DFT results

## α-cristobalite SiO2(101) with 4.9 single silanols per nm², band of the C-H stretch of CH2 bonded to two C (the lower in wavenumber of 2 such; one mode per cell) at the reacting site after the step Ru(chd)(CO)3 → Ru(chd)(CO)2* + CO (chd = 1,3-cyclohexadiene), 1.6 nm² cell
rev-vdW-DF2 results
remark: the product may have lower forms
bond length averaged over the stretching bonds: 1.107 Å